Computed values

When AlN (P63mc) with Te on 2.78% of the N sites (1.3×10²¹ cm⁻³) (periodic array of neutral dopants, at the undoped r2SCAN lattice, site symmetry m, no spin-orbit coupling) is calculated with HSE06 on r²SCAN geometries (remark: not checked against measurements; the valence band edge is ill-defined), the computed mean energy of the majority-spin Te p level in the gap (above the valence band edge) is 0.63 eV, the computed bottom of the majority-spin Te p level in the gap (above the valence band edge) is 0.21 eV, the computed top of the majority-spin Te p level in the gap (above the valence band edge) is 1.10 eV, the filling of the majority-spin Te p level in the gap is 100 % and the share on Te of the majority-spin Te p level in the gap is 44 %.